Computed values

DFT-HSE06 run on monoclinic HfO2 in P21/c, Sc on Hf's site next to Y on Hf's site, in its lowest form at each charge (remark: not checked against measurements) finished: formation energy change ΔE_form of the defect in charge state 0 for a -1.5% hydrostatic change in cell volume = 156 meV, formation energy change ΔE_form of the defect in charge state 0 for a +1.5% hydrostatic change in cell volume = -144 meV, strain-induced shift in formation energy under -2% in-plane biaxial strain on (001), charge state q = 0 = 232 meV, strain-induced shift in formation energy under +2% in-plane biaxial strain on (001), charge state q = 0 = -285 meV, ΔE_f (q = 0) at -1% strain under uniaxial stress along [100] = 75 meV, ΔE_f (q = 0) at +1% strain under uniaxial stress along [100] = -75 meV
r2SCAN+rVV10 on rescaled rev-vdW-DF2 geometries run on outward hopping of H at the Sc termination of ScSi(010), axes c < a < b, the most weakly bound atom of an adsorbed layer of 10.3 H atoms/nm² (6 per cell), with the others left on the surface, from its most stable site up to 2.15 Å deep to that on the surface (remark: not checked against measurements) finished: overall electronic energy barrier (w/o ZPVE) = 0.44 eV
r2SCAN+rVV10 run on adsorbate-free Co(0001), reaction B2H6 → H* + B2H5* (dissociative adsorption), 0.84 nm² cell (remark: this method missed its lab check on barriers; no saddle was found) finished: reaction barrier referenced to the starting point of the path = 0.00 eV
RPBE on rescaled r2SCAN geometries run on niobium trialuminide in I4/mmm, helium trapped by the niobium vacancy, He next to 12 Al, including the vacancy's formation, He taken from He gas, removed Nb referred to the pure element (remark: not checked against measurements) finished: solution energy E_sol excluding zero-point energy = 3.42 eV, energy of dissolution (r2SCAN ZPVE included) = 3.50 eV
TASK run on O-site C near the a-SiO2/a-InGaZnO4 interface, 2.5 Å into the amorphous InGaZnO4 from interface 2 (remark: one site in one model; the glass itself may hold the carrier; includes a wider rearrangement of the stack; an unsure charge correction; its depth differs with its charge; the same calculation in HSE06 missed its lab check) finished: (+4/-2) charge transition level above the VBM of amorphous InGaZnO4 = 1.67 eV
r2SCAN+rVV10 run on adsorbate-free Ru(0001), band of the C-H stretch of CH3 bonded to N (the 6th highest in wavenumber of 7 such; 4 modes per cell) at the reacting site after the step Ta(NMe2)5 → Ta(NMe2)4* + NMe2*, 1.0 nm² cell (remark: such values missed their lab check in r2SCAN+rVV10; the product may have lower forms) finished: intensity-weighted average harmonic wavenumber = 2810 1/cm, ν_anh (Morse estimate) = 2676 1/cm, harmonic frequency with H replaced by D = 2041 1/cm
PBE0-D3(BJ)/SMD//B3LYP-D4 run on Hf-O bond cleavage in the Hf(OH)3-OZr(OH)3 cluster model of doped or mixed HfO2 by H3PO4 in aqueous solution, 3 further explicit waters, etchant at 1 mol/L, an alternative to the lowest path found, a path on which the metal first binds the new group (remark: this method missed its lab check; a structure keeps a stray imaginary mode; the metal has fewer neighbors than in many solids, so may react far more easily than its film; the metal may hold too few waters; ωB97M-V's barriers on metals are below measured ones; forms with a further bridge, which can be much lower, were left out) finished: free energy of activation ΔG_act (25 °C, max. rise from reactants or any prior minimum) = 57.3 kJ mol⁻¹
transition-state theory on RPBE//r2SCAN+rVV10 run on adsorbate-free Ta(110), reaction SiH2Cl* → SiH2* + Cl* (further dissociation; following SiH2Cl2 → SiH2Cl* + Cl*; the grafted Si is bonded to three Ta of the surface), 1.23 nm² cell (remark: not checked against measurements; its electronic state is in doubt) finished: log10 of the rate coefficient for crossing the barrier, in s⁻¹, at 100 °C = 6.2, log10 of the rate coefficient for crossing the barrier, in s⁻¹, at 200 °C = 7.6, log10 of the rate coefficient for crossing the barrier, in s⁻¹, at 300 °C = 8.6, log10 of the rate coefficient for crossing the barrier, in s⁻¹, at 400 °C = 9.2